Q: What does DD-PBE0 on r²SCAN geometries give for an extra W atom in porous organosilicate dielectric (SiCOH) with 2 CH3 : 3 Si (charge state +2, E_F at midgap, averaged over the lowest-energy site of each cell) (remark: not checked against measurements; the glass is a bond-switching model; this method may prefer other sites)?
A: The solution energy (atomic W reference) is -1.00 eV.

Q: What does optB88-vdW//rev-vdW-DF2 give for the reaction CH3CH2CH2C* → CH3CH2CHC* + H* on Ni/Si-terminated NiSi(010) (axes b < a < c) (remark: the same calculation in rev-vdW-DF2 missed its lab check)?
A: The E_a from the adsorbed reactant is 0.66 eV.

Task: estimate the DD-PBE0 on HSE06 geometries result for a vacancy–hydrogen defect pair (v_O–H_i) in θ-alumina (charge 0, spin 1/2, on the O site with 3 Al at a mean 1.79 Å, about Cs symmetry, nucleus: Al with 6 O at 1.85 to 2.00 Å, 3.25 Å from the atom with the most spin, mean of 2 alike) (remark: this charge is never the stable one).
Answer: ²⁷Al quadrupolar coupling constant 2.92 MHz and Voronoi spin population of the atom 0.004 electrons

Task: estimate the DD-PBE0 on HSE06 geometries result for an arsenic–boron defect pair (As_Ga–B_Ga) in zinc-blende gallium arsenide (charge +1, spin 1/2, about Cs symmetry, nucleus: As with 4 As at 2.49 to 2.65 Å, part of the defect, 2.65 Å from the atom with the most spin) (remark: the isotropic part lacks core polarization).
Answer: ⁷⁵As isotropic hyperfine coupling constant a_iso 2258 MHz and axial hyperfine interaction parameter b for ⁷⁵As (where A∥ = a + 2b) -12.8 MHz

Task: estimate the HSE06 on r²SCAN geometries result for the recoil ejection of O from the surface of bare tetragonal SrTiO3(001), TiO2-ended (kick along the outward normal to the O atom, which has 2 O-Sr and 2 O-Ti bonds to the surface and is outermost, 1.21 nm² cell at 0 K) (remark: not checked against measurements).
Answer: frozen-geometry removal energy E_rem of neutral O 8.45 eV

Task: estimate the HSE06-D3(BJ)//r²SCAN+rVV10 result for the reaction O-AlMe(OH)* + H2O → O-Al(OH)2* + CH4 (co-reactant's ligand exchange; following O-H* + AlMe3 → O-AlMe2* + CH4 and then O-AlMe2* + H2O → O-AlMe(OH)* + CH4; the grafted Al is bonded to one O and one OH of the surface) on α-cristobalite SiO2(101) with a single-silanol surface concentration of 4.9 × 10¹⁴ cm⁻² (in-plane supercell area of 1.63 nm²) (remark: not checked against measurements).
Answer: ΔE_rxn (separated reactants → separated products) -1.28 eV, net energy change from isolated reactants to isolated products at the most favorable site examined -1.39 eV, energy change on going from infinitely separated reactants to surface-bound products, before any desorb -1.45 eV and desorption energy of the gas-phase product 0.17 eV

Task: estimate the DFT-r2SCAN result for Mn substituting for Si at the Σ5 (310)[001] symmetric tilt grain boundary in fluorite CoSi2 (substituting for Si 0.9 Å from the boundary plane, one solute atom per 0.89 nm²) (remark: not checked against measurements; the solute relaxes over 1 Å off that site).
Answer: solute segregation energy, referenced to a substitutional site in bulk CoSi2 (negative values favour segregation) -0.57 eV

Task: estimate the DFT-r2SCAN result for tin (I41/amd) (β-Sn-type lattice sheared on (010) toward [100], with every other stress component relaxed) (remark: this method missed its lab check).
Answer: theoretical shear strength at the first true-stress peak 3.20 GPa and theoretical strength as a fraction of the shear modulus (τ_th/μ) 0.105

Q: What does DFT-r2SCAN give for an O atom (bonded to 2 In and 1 Ga at 1.83 to 2.13 Å) (the higher in coupling of 2 such) in amorphous In-Ga-Zn-O (In:Ga:Zn = 3:2:1) (defect-free quenched configuration #5) (remark: such values missed their lab check; a learned potential made the glass)?
A: The C_Q (e²qQ/h) of ¹⁷O is 5.86 MHz and the EFG asymmetry parameter η is 0.48.

Q: What does PBEsol on HSE06 geometries give for a nitrogen–silicon defect pair (N_O–Si_Hf) in hafnium silicate (I41/amd) (charge 0, spin 1/2, about Cs symmetry, nucleus: O with 1 Si at 1.63 Å and 2 Hf at 2.11 to 2.27 Å, 2.92 Å from the atom with the most spin, mean of 2 alike)?
A: The isotropic ¹⁷O HFCC is -3.83 MHz, the ¹⁷O anisotropic HFCC A_aniso (A∥ = A_iso + 2A_aniso) is -3.28 MHz and the Voronoi spin population of the atom is 0.020 electrons.

Q: What does optB88-vdW on rev-vdW-DF2 geometries give for an ordered monolayer of the thiol C11H22S (R-SH → RS* + ½ H2, R = undec-10-enyl) on pristine (111) facet of Ag (4.63 molecules per square nanometre, with 1 in the computational cell) (remark: not checked against measurements; without the metal adatoms that real thiolates bind)?
A: The grafting energy per molecule from the vapour onto the ungrafted surface (favourable when negative) is -1.91 eV.

Task: estimate the DFT-r2SCAN result for interstitial H in amorphous In2O3 (in cells of 150 atoms) (charge state q = +1, hydroxyl with r(O–In) = 2.11, 2.26, 2.36 Å and r(H···O) = 1.73 Å to the next O) (remark: a learned potential made the glass; this method's wavenumbers just missed their lab check).
Answer: ν_O-H (harmonic) 3082 cm^-1, O–H bond length 0.998 angstrom and Bader net charge on hydrogen 0.62 e